Within r2SCAN+rVV10, Sr₂Ba₂GeTe₂ [I4̄, no. 82] is found to have a shear modulus of 18 GPa and a Young's modulus of 45 GPa. the zinc germanide ZnGe₂ [Cmcm, no. 63] was studied in DFT-r2SCAN, where its calculated band gap equals 0.00 eV. Within DFT-r2SCAN, cubic V₂AlO₄ is found to have a largest atomic moment of 1.76 μB and a lead of parallel spins over the best other order of -222 meV per magnetic atom. Within the study of adsorption in HSE06 (starting from r2SCAN+rVV10's structures), the (001) surface of ReBr4 [C2/m] is found to have an adsorption energy of CO by HSE06 of -0.01 eV. Within DFT-HSE06, LiMg14InSeS15 [Cm] is found to have a calculated band gap of 3.89 eV. the W-Co-Ni compound WCo₃Ni₂ [P6̄2m, no. 189] was studied in DFT-r2SCAN, where its calculated band gap equals 0.00 eV. the titanium copper hydride TiCuH [P4/nmm, no. 129] was studied in r2SCAN+rVV10, where its shear modulus equals 71 GPa and its Young's modulus equals 183 GPa. Within DFT-r2SCAN, a (001) slab of calcium tin oxide Ca₂SnO₂ [P4/nmm, no. 129] is found to have an adsorption energy of whole H2O in r2SCAN of -0.66 eV. The H interstitial in titanium aluminum oxide Ti₆Al₂O [Fm3̄m, no. 225] was studied in the study of a defect (r2SCAN, against HSE06's band edges), where its defect's formation energy in mid-gap, under the growth that favours it equals -0.22 eV. Within DFT-HSE06, In₃AsTe₃ [I4̄3m, no. 217] is found to have a calculated band gap of 1.33 eV. Within r2SCANh, the barium bismuth indium oxide Ba₂BiInO₆ [Fm3̄m, no. 225] is found to have a calculated band gap of 0.99 eV. the Mn-Co-Pt compound MnCo₅Pt₄ [P2₁/m, no. 11] was studied in DFT-r2SCAN, where its volume equals 13.1 Å³ per atom. the V-Ag compound V₅Ag [P4/nmm, no. 129] was studied in DFT-r2SCAN, where its formation energy equals 0.04 eV per atom. Na2W2O7 [Cmc21] was studied in DFT-r2SCAN, where its net magnetic moment equals 0.00 μB per atom. Within G0W0 with spin-orbit coupling, Zn₂As₂O₇ (zinc pyroarsenate) [Fdd2, no. 43] is found to have a calculated band gap of 5.28 eV. the tantalum indium carbide Ta₃InC₂ [P6₃/mmc, no. 194] was studied in r2SCAN+rVV10, where its formation energy equals -0.58 eV per atom. Within r2SCAN+rVV10, the Co-Cu-Ga compound Co₃CuGa₄ [R3, no. 146] is found to have a volume of 12.3 Å³ per atom. ZnAl₂S₄ (zinc aluminum sulfide) [P3̄m1, no. 164] was studied in G0W0@r2SCAN (with r2SCAN's spin-orbit coupling added), where its calculated least direct gap by G0W0 with spin-orbit coupling equals 3.49 eV and its calculated excess of the least direct gap over the band gap by G0W0 with spin-orbit coupling equals 0.24 eV. Within DFT-r2SCAN, ordered Ni₂Ge₀.₅Si₀.₅ [P2₁/m, no. 11] is found to have a bulk modulus of 196 GPa. Within DFT-HSE06, Rb₃BAs₂ [C2/c, no. 15] is found to have a calculated least direct gap of 1.90 eV. Within DFT-r2SCAN, the copper aluminum molybdenum oxide CuAlMo₂O₈ [P1̄, no. 2] is found to have a formation energy of -2.11 eV per atom. Within DFT-r2SCAN, the lanthanum oxide La₂O [P4/mmm, no. 123] is found to have a bulk modulus of 74 GPa. Within DFT-r2SCAN, ordered In₀.₅Al₀.₅S [C2/c, no. 15] is found to have a formation energy of -0.94 eV per atom. Within DFT-r2SCAN, Hf₄P₂N₃ [R3̄m, no. 166] is found to have a net magnetic moment of 0.00 μB per atom.